Q: What does r²SCAN give for a ruthenium substitutional on indium in Pd3In (Pm-3m) (sublattice concentration 1/8) (remark: doubtful)?
A: The net μ_spin per cell is 2.867 μB.